{"formula": "methylated a-SiO₂ slab modeling SiOCH, bearing 2.8 Si-CH₃ groups and 1.4 OH groups per nm²", "case": "reaction O-[C4H12NSi]* + HfCl4 → O-HfCl3* + [C4H12NSi]Cl at a full inhibitor layer of bis(dimethylamino)dimethylsilane (bound by SiMe2(NMe2)2 + H* → SiC4H12N* + C2H7N; 0.7 per nm²), 10 Pa gas pressure, 1.45 nm² cell", "xc": "transition-state theory on ωB97M-V//r2SCAN+rVV10", "remark": "not checked against measurements; one patch of a glass that a learned potential made; the slab may have a lower form; with estimated vibrations", "log10 of the rate constant of the reaction from the adsorbed state in s⁻¹ (250 °C)": -3.1}